With PBEsol+DMFT, we obtain for IrV2WO8 in Imm2 a largest lasting moment of a d shell in the paramagnet of 1.899 μB and a largest instantaneous moment of a d shell of 2.204 μB.